OH-terminated α-cristobalite SiO2(101) with 4.9 single Si-OH groups per nm², band of the antisymmetric deformation of CH3 bonded to C (4 modes per cell) at the reacting site after the step O-SiMe3* + AlMe2(OiPr) → O-AlMe(OiPr)* + SiMe4 (earlier: SiMe3(NMe2) binds at O-H and loses NMe2 as HNMe2), 1.6 nm² supercell / r²SCAN+rVV10 (remark: such values missed their lab check in r2SCAN+rVV10; the product may have lower forms) / harmonic vibrational frequency of the band's lowest mode 1466 cm-1 / ω_harm (highest mode of the band) 1493 cm-1
reaction CHCCHCHCCH2C* + O* → CCH2CCHCHCC* + OH* on the Ir(100) surface / rev-vdW-DF2 / breaking C-H bond distance at the TS 1.39 Å / transition-state H–O distance for the bond being formed 1.26 Å / ν‡ (magnitude of the imaginary frequency, fixed slab) 1501 cm-1 / net charge on the adsorbate at the saddle point (Bader partitioning) -1.35 e / ZPE(TS) − ZPE(reactant state) -0.14 eV
HfO2 (Pca21), Sc on Hf's site next to interstitial H, charge 0, C1 symmetry, local vibrational mode: the highest of 3, mainly a stretch of O-H / DFT-r2SCAN / H→D isotope shift of the defect's harmonic vibrational frequency -988.9 cm-1 / ratio of harmonic wavenumbers before and after replacing the H atom in the defect with deuterium 1.376 / harmonic isotopic shift on replacing ¹⁶O with ¹⁸O at a site 0.97 Å from the defect's H -11.2 cm-1
reaction NiCp(NO)* → Ni(cyclo[CCHCHCHCH])(NO)* + H* on Ni-terminated δ-Ni2Si(100) (axes b < a < c) precovered with 4.8 I per nm², 1.05 nm² surface supercell / r²SCAN+rVV10//rev-vdW-DF2 (remark: the same calculation in rev-vdW-DF2 missed its lab check on clean surfaces' barriers) / activation energy from the adsorbed reactant 1.40 eV / E_a,app (from the gas-phase reactant) -0.39 eV
β-Si3N4 (0001) surface without adsorbates, N atom (bonded to 2 C and Ti, and to Si of the surface; one of 3 alike) of intact adsorbed Ti(NMe2)4, 0.67 nm⁻² coverage / PBEsol ΔSCF on r²SCAN+rVV10 geometries (remark: not checked against measurements; the surface is metastable, as it has a lower form; at best metastable, as a reacted form is lower) / ΔE_B(N 1s) relative to N bound to 2 C and Ti in TDMAT vapor 2.40 eV
amorphous In-Ga-Zn oxide (In:Ga:Zn = 2:1:1), Zn atom (bonded to 4 O; 3.36 Å from the defect) at an O vacancy with one H 2.1 Å away (charge -1; as H on metal; the missing O was bonded to 2 Ga and 1 Zn; the metals nearest to the vacant site are Ga at 1.6 Å, Zn at 1.9 Å, Ga at 1.9 Å, Ga at 2.7 Å and Zn at 3.4 Å) / DFT-r2SCAN (remark: not checked against measurements; a learned potential made the glass; it may ionize in a larger cell; metals trap two of the electrons, and in HSE06 such forms are almost never as stable as charge +1; without the cell's charged background, about 0.2 eV higher per unit of positive charge; with the core hole its sign may differ) / Zn 1s binding energy shift in the initial-state approximation, relative to the Zn mean in the pristine film 0.20 eV / initial-state Zn 1s core-level shift (CLS) from the same atom's binding energy in the pristine structure 0.01 eV
amorphous In-Ga oxide (In:Ga = 1:5), O atom (bonded to 3 Ga; 3.68 Å from the defect) at an O vacancy with two H 4.2 and 7.2 Å away (charge +2; as one H on metal and a hydroxyl; the missing O was bonded to 3 Ga; the metals nearest to the vacant site are Ga at 1.9 Å, Ga at 2.2 Å, Ga at 2.3 Å, Ga at 3.0 Å and Ga at 3.0 Å) / HSE06 on r²SCAN geometries (remark: such values missed their lab check; a learned potential made the glass) / C_Q (e²qQ/h) of ¹⁷O 4.22 MHz
α-GaN, fluorine interstitial defect complexed with a gallium-site vacancy, M_tot = 0 μ_B at q = -2, M_tot = 1 μ_B at q = -3 / DFT-r2SCAN (remark: a lower electronic state was found; one charge is never the lowest (negative U); such values missed their lab check) / relaxation energy in charge state -2, from the equilibrium geometry of charge state -3 1.53 eV
amorphous Al2O3 with a surface OH density of 7.2 nm⁻², C atom (in a molecule with no bond to the surface; bonded to 3 H and C; one of 3 alike) of intact adsorbed (2,4-dimethylpentadienyl)(ethylcyclopentadienyl)ruthenium, 0.90 nm⁻² coverage / HSE06 ΔSCF on r²SCAN+rVV10 geometries (remark: not checked against measurements; one small patch, and a learned potential made the glass; the surface is metastable, as it has a lower form) / core-level C 1s binding-energy shift (relative to C bonded to 3 H and C in gaseous Ru(EtCp)(dmpd), C-C 1.50 Å) -0.48 eV
uncovered (110) face of molybdenum, Mo atom (bonded to 4 N, and to 3 Mo of the surface) of intact adsorbed Mo(NMe2)4, 0.89 nm⁻² coverage / PBEsol ΔSCF on r²SCAN+rVV10 geometries (remark: its lab check passed, but had no case like this; partly dissociated, with a bond stretched by over 18%; less sure for a transition metal in a compound) / Mo 3d5/2 binding energy (referenced to the Fermi level, calibrated to one measured line) 228.22 eV / Mo 3d5/2 binding energy shift relative to the substrate peak 0.33 eV
amorphous Zn2SiO4, reaction Si-O + H2 → Si-H + H-O of one molecule with one Si-O bond, at one 1.68 Å bond picked as typical, with the attacked Si bonded to 4 O, and the leaving O to 1 Si and 3 Zn at angles of 87°, 108° and 108° to the bond / r²SCAN on r²SCAN+rVV10 geometries (remark: not checked against measurements; a learned potential made the glass; the search is unsure in glasses with a metal) / encounter complex energy relative to the infinitely separated molecule and glass 0.16 eV
Pca2₁ ZrO2 with Ca on 6.25% and Ta on 12.5% of the cation sites, fully relaxed, one Zr26Ta4Ca2O64 special quasirandom structure (SQS), single-domain, x_1 along the long axis and x_3 along P, with P referenced to fluorite / DFT-PBEsol (remark: not checked against measurements) / elastic tensor component C11 330 GPa / elastic tensor component C22 363 GPa / elastic tensor component C33 361 GPa / elastic tensor component C23 127 GPa / elastic tensor component C13 110 GPa / elastic tensor component C12 132 GPa
amorphous oxide with a metal composition of In:Ga:Zn = 10:1:1, In atom (bonded to 6 O; 3.84 Å from the defect) at interstitial H (charge +1; as a hydroxyl; nearest metals In at 2.6 Å, Ga at 2.7 Å, In at 2.7 Å, In at 3.3 Å and In at 3.4 Å) / DFT-r2SCAN (remark: such values missed their lab check, which had only other elements; a learned potential made the glass; includes a lasting rearrangement of the glass) / QCC C_Q for In-115 -205 MHz / asymmetry parameter of the nuclear quadrupole interaction 0.78
Ge-Ge bond oxidation by aqueous H2SO5 in wet etching of germanium (modeled as a GeH(OH)2-GeH3 cluster), explicit solvation +3 H2O, 1 M etchant, components pre-bound, alternative to the lowest path located, stepwise oxidation / r²SCAN-D4/SMD//B3LYP-D4 (remark: this method missed its lab check; ωB97M-V's barriers for Ge and SiGe are far above those from measured etch rates) / overall free-energy barrier ΔG‡ (25 °C, largest climb from the reactants or any earlier minimum) 48.4 kJ/mol
SiH2I2 adsorbed on Si-terminated TaSi2(10-12) precovered with 11.8 Si per nm², 1.53 nm² cell / RPBE//rev-vdW-DF2 (remark: the same calculation in rev-vdW-DF2 missed its lab check on clean surfaces; an adsorbed state may be short-lived; it may split as it lands; it binds differently on the clean surface) / ΔE_ads relative to the clean surface (positive = weaker adsorption) 0.24 eV
fluorinated (111)-oriented bixbyite Y2O3 surface with 3.1 μ-F per nm², Cl atom (bonded to 2 Y of the surface) of reacted SiMe3Cl (split into C3H9Si (on O) and Cl (on Y)), 0.52 nm⁻² coverage / r²SCAN on r²SCAN+rVV10 geometries (remark: other products may be lower) / Q_Bader of Cl (ground state) -0.80 e / Q_Bader of Cl (final state, incl. core-hole charge) 0.00 e / number of electrons gained by the adsorbate on core-hole formation from Bader analysis, which overestimates the charge transfer 0.18
bare Cu(110), reaction N2H4 → NHNH2* + H* (dissociative adsorption), 1.08 nm² cell / transition-state theory on r²SCAN+rVV10 (remark: this method missed its lab check on barriers) / log₁₀ of the first-order rate constant for reaction from the adsorbed state, in s⁻¹, at 100 °C 1.2 / log₁₀ of the first-order rate constant for reaction from the adsorbed state, in s⁻¹, at 200 °C 3.7 / log₁₀ of the first-order rate constant for reaction from the adsorbed state, in s⁻¹, at 300 °C 5.4 / log₁₀ of the first-order rate constant for reaction from the adsorbed state, in s⁻¹, at 400 °C 6.5
triclinic ordered GeSe0.25S0.75 (P-1, #2), silicon on the sulfur site, atomically ordered alloy, substitution at the 2i Wyckoff site, 3 neighbouring Ge atoms, average site–Ge distance 2.44 Å / DD-RSH-CAM (remark: this charge state isn't settled) / shortest Si–Ge separation, defect charge 0 2.45 Å / off-center displacement of Si (charge state 0) 0.65 Å / shortest Si–Ge separation, defect charge -2 2.46 Å / off-center displacement of Si (charge state -2) 0.11 Å
sublimation 1/2 Ag2(thd)2(PEt3)2(s) → AgC17H34O2P(g), crystal of discrete molecules packed in P-1, 2 f.u. in the primitive cell / PBE0-D4//rev-vdW-DF2 (remark: the same calculation in rev-vdW-DF2 missed its lab check on differences between like compounds) / sublimation enthalpy ΔH_sub at 298 K 130.6 kJ/mol
Si-I, hydrogen interstitial defect complexed with a substitutional silver dopant, charge 0, spin 1, about C3v symmetry, nucleus: Si with 4 Si at 2.33 to 2.36 Å, 2.33 Å from the atom with the most spin, mean of 6 alike / DFT-HSE06 (remark: not fully relaxed; the isotropic part lacks core polarization) / isotropic ²⁹Si hyperfine parameter A_iso -0.91 MHz / silicon-29 dipolar hyperfine coupling constant (A∥ − A_iso)/2 -1.50 MHz
Ru(0001), with a quarter layer of O in hcp hollows (2×2), O atom (in C13H17HfO; bonded to C and Hf) of reacted Hf(MeCp)2Me(OMe) (split into C13H17HfO (on O) and CH3 (on Ru)), coverage 0.57 per nm² / PBEsol ΔSCF on r²SCAN+rVV10 geometries (remark: its lab check passed, but had no case like this; other products may be lower) / O 1s binding energy (referenced to the Fermi level, calibrated to one measured line) 531.02 eV
bromellite (BeO), gadolinium on the beryllium site / r²SCAN with HSE06 band edges (remark: the host's gap may be too narrow; this method missed its lab check; 4f levels left out) / acceptor ionization energy (0/-) 8.38 eV / charge-state transition level (0/-) under the CBM 1.18 eV / charge-state transition level (-/2-) referenced to the VBM 8.63 eV / charge-state transition level (-/2-) under the CBM 0.93 eV
aqueous conversion of [Te(H3SiO4)(OH)3] (seesaw, singlet, ligand bound by 1 O, protonated at O ×3) to [TeO(H3SiO4)(OH)(H2O)2] (square pyramidal, singlet, ligand bound by 1 O, protonated at O ×3), balanced by liquid water; ligand, in any protonation state: silicate / ωB97M-V/SMD//B3LYP-D4 with no outer waters (remark: not checked against measurements) / ΔG° at 25 °C 17.0 kJ/mol
perovskite BaTiO3 with 1 substitutional Zn_Ti and 1 V_O in 8 formula units, lowest-energy config. found, stress = 0, SG Cm, pseudocubic a ≤ b ≤ c / PBEsol on r²SCAN+rVV10 geometries (remark: not checked against measurements) / average BEC of Ba along a 2.70 e / average Born effective charge of Ba along the b axis 2.70 e / mean Born effective charge Z*_cc of Ba 2.92 e / average BEC of Ti along a 6.28 e / average Born effective charge of Ti along the b axis 6.28 e / mean Born effective charge Z*_cc of Ti 5.46 e